dissociation of adsorbed CH3CHNCH3 into adsorbed CH3CNCH3 and H on the Al/Sc-terminated Al3Sc(111) surface by r²SCAN+rVV10//rev-vdW-DF2 (remark: the same calculation in rev-vdW-DF2 missed its lab check) → forward activation barrier from the adsorbed reactant 0.54 eV, transition-state level on the energy profile, with the gas-phase reactant as zero -1.39 eV
fluorite-type CoSi2 (space group Fm-3m), Zn on Co's site next to a vacancy of Co, in the lowest form on its migration path by RPBE (remark: not checked against measurements) → relaxation volume ΔV_rel 2.8 Å³